Mg3IrSn3 in P63/mmc
functional: DFT (r2SCAN)
interband ε2 (3 eV): 15
interband ε2 (5 eV): 6.4

Cu2ScO4 in C2/c
functional: DFT (r2SCAN)
gap slope with pressure: -4.3 meV/GPa
computed gap slope with log volume: 0.80 eV
computed least direct gap slope with log volume: 1.00 eV
log moment slope with log volume: 0.16
hydrostatic bulk modulus: 186 GPa

CaSeO3 in P21
functional: DFT (r2SCAN)
distance to the next valence band: 0.19 eV

Sr2MgAg4Al3 in P-4m2
functional: DFT (r2SCAN)
reflectance (450 nm): 66 %
reflectance (550 nm): 71 %
reflectance (633 nm): 75 %
reflectance (650 nm): 75 %